## InGaZnO<sub>4</sub> (amorphous, low density, 5.24 g/cm³), O atom (bonded to 1 Ga and 3 Zn at 1.82 to 2.09 Å), defect-free, quenched sample 4
r²SCAN with semicore states results
remark: such values missed their lab check; a learned potential made the glass
¹⁷O quadrupolar coupling constant C_Q: -2.92 MHz